## zircon-type ZrSiO₄, defect pair of a phosphorus substitutional on silicon and a phosphorus substitutional on silicon (P_Si–P_Si), charge +1, spin 1/2, about Cs symmetry, nucleus: O with 1 Si at 1.61 Å and 2 Zr at 2.18 to 2.21 Å, 2.18 Å from the atom with the most spin
PBEsol on HSE06 geometries results
remark: this charge is never the stable one
¹⁷O isotropic hyperfine coupling constant: 5.45 MHz
¹⁷O anisotropic HFCC A_aniso (A∥ = A_iso + 2A_aniso): -0.89 MHz
spin-up minus spin-down electron count in the atom's Voronoi cell: 0.025 electrons

## α-alumina, silver interstitial defect (Agᵢ), charge +2, spin 1/2, about Ci symmetry, nucleus: O with 4 Al at 1.84 to 1.98 Å, 4.63 Å from the atom with the most spin, mean of 2 alike
PBEsol on HSE06 geometries results
¹⁷O isotropic hyperfine coupling constant: -2.09 MHz
¹⁷O anisotropic HFCC A_aniso (A∥ = A_iso + 2A_aniso): -1.44 MHz
¹⁷O nuclear quadrupole coupling e²Qq/h: 2.18 MHz
spin-up minus spin-down electron count in the atom's Voronoi cell: 0.008 electrons

## monoclinic ZrO2 in P21/c, Mg on Zr's site next to Ti on Zr's site, charge -1, spin 1/2, about C1 symmetry, nucleus: O with 3 Zr at 2.06 to 2.22 Å, 2.62 Å from the atom with the most spin
r²SCAN on HSE06 geometries results
remark: this charge is never the stable one; in a test radical the isotropic part was over 25% off the all-electron value
¹⁷O isotropic hyperfine coupling constant: -19.2 MHz
¹⁷O anisotropic HFCC A_aniso (A∥ = A_iso + 2A_aniso): -14.4 MHz

## ordered Hf₀.₅Zr₀.₅O₂ in Pc, scandium substitutional on hafnium (Sc_Hf), polar orthorhombic phase, Hf and Zr in alternate (001) planes, charge +1, spin 1, about C1 symmetry, nucleus: O with 1 Hf at 2.03 Å, 1 Sc at 2.14 Å and 1 Zr at 2.15 Å, 2.65 Å from the atom with the most spin
PBEsol on HSE06 geometries results
remark: a lower, rearranged state exists
¹⁷O isotropic hyperfine coupling constant: -5.05 MHz
¹⁷O anisotropic HFCC A_aniso (A∥ = A_iso + 2A_aniso): -7.30 MHz
¹⁷O nuclear quadrupole coupling e²Qq/h: -0.93 MHz
spin-up minus spin-down electron count in the atom's Voronoi cell: 0.136 electrons